First-principles data

ordered Mg₀.₅Zn₀.₅TaPt₂ [R3̄m, rhombohedral] by PET-OMat-S (machine-learned potential) => V/N 16 Å³ per atom